Formula	Symmetry	System	Method	Remark	Calculated bandgap [eV]	measured
InAl2Sb3	P3m1	-	PW91	-	0.51	-
SnSi₂O₆	C222, #21	under 12 GPa pressure	HSE06 hybrid DFT	-	3.89	-
MnCr₂CoB₂	Cm, #8	-	GGA-PBEsol	-	0.00	-
WMo₃Se₅Te₃	P3m1, #156	-	rev-vdW-DF2	-	0.46	-
SnSiC2	P63mc	-	SCAN	-	1.35	-
LiInCo₂O₄	C2/m, #12	-	GGA-PBEsol	-	0.00	-
Hf2ZrTiN4	Cmmm	-	DFT-LDA	-	0.00	-
Sr₂RuO₄	Fmmm, #69	-	WC	-	0.00	-
Si3P4	P63/m	at 4 GPa	HSE06+D3(BJ)	-	0.59	-
C	Fd-3m	+1.8% shear strain between [110] and [001]	GGA-PBEsol	-	3.98	unstrained C (diamond, Fd-3m): band gap = 5.45 eV (298 K)
hexagonal GdCu₅	-	+2% (0001) biaxial strain, out-of-plane dimension fixed	LDA+U	-	0.00	-
PtPdSe3S	P21	+3% uniaxial strain along [010]	rev-vdW-DF2	doubtful: the gap is so narrow that the bands may be crossed or inverted	0.09	-
24R-SiC	R3m, #160	-	GGA-PBEsol	-	1.60	band gap = 2.73 eV (24R)
Sr₂In₂SnPb	P3m1, #156	in the unit cell of Sr₂In₂GaPb	optB88-vdW	-	0.00	-
GeSiCSn	P3m1, #156	-0.8% [11-20] uniaxial strain	DFT-LDA	-	0.00	-
BaSrHf2O6	P4/mmm	-	GGA-PBE	-	3.63	-